Calculated properties

* diamond cubic elemental silicon (Fd3̄m, #227), V(Si)-Zn(Si) associate, charge -1, spin 1/2, about Cs symmetry, nucleus: Si with 3 Si at 2.36 to 2.40 Å and 1 Zn at 2.72 Å, 4.13 Å from the atom with the most spin, mean of 2 alike: DD-PBE0 on HSE06 geometries (remark: rough, as it's sensitive to the k-mesh; the isotropic part lacks core polarization) isotropic ²⁹Si hyperfine coupling a -53.1 MHz, axial ²⁹Si hyperfine coupling b (A∥ = a + 2b) -4.63 MHz
* 4H-SiC (P63mc), Cl on C's site next to interstitial O, 4H polytype, charge 0, spin 1/2, on the quasi-cubic site of C, about Cs symmetry, nucleus: Si with 4 C at 1.87 to 1.90 Å and 1 Si at 2.59 Å, 2.59 Å from the atom with the most spin, mean of 2 alike: HSE (remark: rough, as it's sensitive to the k-mesh; the isotropic part lacks core polarization) isotropic ²⁹Si hyperfine coupling a -20.4 MHz, axial ²⁹Si hyperfine coupling b (A∥ = a + 2b) -1.64 MHz
* beta-trisilicon tetranitride (P6₃/m, #176), As(N) center, charge -1, spin 1/2, on the N site with 3 Si at a mean 1.74 Å, about C1 symmetry, nucleus: Si with 4 N at 1.71 to 1.74 Å, 3.2 Å from the atom with the most spin: HSE (remark: this charge is never the stable one; the isotropic part lacks core polarization) isotropic ²⁹Si hyperfine coupling a -118 MHz, axial ²⁹Si hyperfine coupling b (A∥ = a + 2b) -6.94 MHz
* α-quartz silicon(IV) oxide (P3₂21, #154), Be(Si) center, charge -1, spin 1/2, about C1 symmetry, nucleus: Si with 4 O at 1.61 to 1.62 Å, 1.61 Å from the atom with the most spin: r²SCAN on HSE06 geometries (remark: the isotropic part lacks core polarization) isotropic ²⁹Si hyperfine coupling a 21.4 MHz, axial ²⁹Si hyperfine coupling b (A∥ = a + 2b) 0.90 MHz